DFT results

When ErBa2SbO6 [Fm-3m] is calculated with HSE, the ε_inf is 3.82, the n is 1.95, the birefringence Δn is 0.000, the reflectance R (hν < E_g) is 0.104 and the electronic polarizability α_e is 17.1 Å³ per formula unit. When CsSbS2 [P21/c] is calculated with r2SCAN and r2SCAN+rVV10, the ε_inf is 5.21, the ionic contribution to the dielectric constant is 11.4, the n is 2.28, the birefringence Δn is 0.427, the reflectance R (hν < E_g) is 0.153 and the electronic polarizability α_e is 17.9 Å³ per formula unit. We ran HSE on CrIn2ScS6 [R3] and found that its ε_inf is 7.84, its n is 2.80, its birefringence Δn is 0.008, its reflectance R (hν < E_g) is 0.224 and its electronic polarizability α_e is 34.1 Å³ per formula unit. When C10H8MnO6 [C2/c] is calculated with r2SCAN+rVV10 and HSE06, the ε_inf is 2.78, the ionic contribution to the dielectric constant is 1.37, the n is 1.67, the birefringence Δn is 0.274, the reflectance R (hν < E_g) is 0.063 and the electronic polarizability α_e is 22.4 Å³ per formula unit. When ZnSrF4 [I41/a] is calculated with r²SCAN, the ε_inf is 2.22, the ionic contribution to the dielectric constant is 8.19, the n is 1.49, the birefringence Δn is 0.005, the reflectance R (hν < E_g) is 0.039 and the electronic polarizability α_e is 5.94 Å³ per formula unit. Measurements on it find a refractive index of 1.455 (at 589 nm). When Co3AsO8 [C2/m] is calculated with HSE, the ε_inf is 6.09, the n is 2.47, the birefringence Δn is 0.525, the reflectance R (hν < E_g) is 0.179 and the electronic polarizability α_e is 18.6 Å³ per formula unit. We ran HSE on Mo4La3O16F [P-1] and found that its ε_inf is 3.48, its n is 1.86, its birefringence Δn is 0.083, its reflectance R (hν < E_g) is 0.091 and its electronic polarizability α_e is 40.1 Å³ per formula unit. When Na2MnF5 [P21/c] is calculated with r2SCAN+U and HSE06, the ε_inf is 2.03, the ionic contribution to the dielectric constant is 4.51, the n is 1.42, the birefringence Δn is 0.034, the reflectance R (hν < E_g) is 0.031 and the electronic polarizability α_e is 6.26 Å³ per formula unit.